First-principles data

1. trigonal Nb$_3$ZrCN$_3$ (space group P3m1), (11-20) face, film 6.1 angstroms in thickness: r2SCAN+SOC E$_{vac}$ − E$_F$ 3.86 eV
2. tetragonal ZnRh$_5$ (space group P4/mmm), (101) face, film 5.2 angstroms in thickness: HSE06 E$_{vac}$ − E$_F$ 4.72 eV
3. rhombohedral Pt$_3$Te$_2$ (space group R32), (0001) face, film 10.6 angstroms in thickness: r²SCAN E$_{vac}$ − E$_F$ 5.20 eV
4. orthorhombic ZnCu$_5$Sc$_6$ (space group Cmmm), (010) face, film 13.7 angstroms in thickness: r²SCAN E$_{vac}$ − E$_F$ 3.63 eV
5. monoclinic VTi$_2$C$_2$ (space group C2/m), (001) face, film 5.5 angstroms in thickness: PBEsol E$_{vac}$ − E$_F$ 3.08 eV
6. VWZr$_2$C$_4$, slab model of the (11-20) surface, film thickness ~8 Å: HSE06 E$_{vac}$ − E$_F$ 3.53 eV
7. orthorhombic AuScY$_2$ (space group Imm2), (010) face, film 7.6 angstroms in thickness: MS-B86bl E$_{vac}$ − E$_F$ 3.22 eV
8. HfB (space group Cmcm), (001) surface, 8.0 Å film: HSE06 E$_{vac}$ − E$_F$ 3.34 eV
9. tetragonal TaBa$_2$S$_2$Se$_2$ (space group I4/mmm), (001) face, film 16.1 angstroms in thickness: r2SCAN+SOC E$_{vac}$ − E$_F$ 3.19 eV
10. tetragonal ordered RhIn$_{0.2}$Al$_{0.8}$ (space group P4/mmm), (110) face, film 8.4 angstroms in thickness: r2SCAN+D3(BJ)-ATM E$_{vac}$ − E$_F$ 4.69 eV
11. orthorhombic ordered PtGe$_{0.5}$Sn$_{0.5}$ (space group Pmmn), (100) face, film 11.9 angstroms in thickness: HSE06 E$_{vac}$ − E$_F$ 4.67 eV
12. L12 Pt$_3$Mg, (311) face, film 10.6 angstroms in thickness: HSE06 E$_{vac}$ − E$_F$ 4.68 eV